Calculated properties

1. TaTiRu2Ni2Pt2 in Cmmm, no. 65: MACE-MPA-0 (machine-learned potential) energy relative to the composition-weighted average of TaRuNiPt and TiRuNiPt in their Pmmm forms -1.465 meV per atom